Computed values

1. amorphous ternary oxide containing indium and zinc in a mole ratio of 2 to 1, In atom (bonded to 6 O at 2.15 to 2.27 Å), defect-free, melt-quenched sample 2: HSE06 on r²SCAN geometries (remark: such values missed their lab check, which had only other elements; a learned potential made the glass) ¹¹⁵In quadrupole coupling C_Q (eQV_zz/h) 102 MHz
2. α-Al2O3 (R-3c, #167), N_O, charge state +5, off-site N (interstitial–vacancy-like), free-carrier scattering neglected, defect concentration 1×10²⁰ cm⁻³, directionally averaged: r²SCAN + T-matrix and Boltzmann transport (remark: this method missed its lab check on dopants that give free carriers; the defect's scattering is probably a little low) LTC at 300 K with a 20 nm boundary MFP 9.07 W m-1 K-1, LTC at 300 K with a 100 nm boundary MFP 13.7 W m-1 K-1, LTC at 300 K with a 1000 nm boundary MFP 20.4 W m-1 K-1
3. amorphous Si3N4 film surface with NH2 and NH site densities of 4.3 and 4.3 nm⁻², respectively, reaction Ru(tmm)(CO)3 → Ru(tmm)(CO)2* + CO (Ru(tmm)(CO)3 = tricarbonyl(trimethylenemethane)ruthenium) at a full inhibitor layer of trichloro(propyl)silane (bound by Si(nPr)Cl3 + H* → SiC3H7Cl2* + HCl; 2.6 per nm²), 1.16 nm² surface unit cell, gas-phase pressure of 10 Pa: transition-state theory on HSE06-D3(BJ)//r²SCAN+rVV10 (remark: not checked against measurements; a higher saddle may lie on the way; from a constrained structure, not a true saddle; its edge-sharing tetrahedra may be unusually reactive; one patch of a glass that a learned potential made; the slab has a lower form; with estimated vibrations) log10(r_net / s⁻¹) per site at 150 °C, competing reactions neglected -23.4, log10(r_net / s⁻¹) per site at 250 °C, competing reactions neglected -19.0, log10(r_net / s⁻¹) per site at 350 °C, competing reactions neglected -16.0
4. gaseous ZrHCl3: ωB97X-D3(BJ) dipole moment 0.07 D